| Compound | Symmetry | System | Theory | Magnetic-ion PDOS normalized to the total DOS at the poorer DMFT gap edge (0 when the gap is absent or determined by a wide band) [%] |
|---|---|---|---|---|
| Ni3Pd5Te | Amm2 | double counting: fixed, bands: r2scan, kelvin: 600 | r²SCAN+DMFT at 600 K with a fixed double counting | 0.00 |
| SrCoSi | P4/nmm | double counting: fixed, bands: pbesol, kelvin: 600 | PBEsol+DMFT at 600 K with a fixed double counting | 0.00 |
| SrVO3 | P63/mmc, No. 194 | u: 7.0, double counting: following, bands: r2scan, kelvin: 600 | r²SCAN+DMFT at 600 K with U = 7 eV | 0.00 |
| NaScV2O6 | Pmc21, No. 26 | double counting: following, bands: r2scan, kelvin: 600 | r²SCAN+DMFT at 600 K | 0.00 |